Simulation summary

| Compound | Symmetry | Method | Shear elastic modulus [GPa] | E [GPa] |
|---|---|---|---|---|
| Lu2Ge2O7 | C2/m | r2SCAN | 56 | 148 |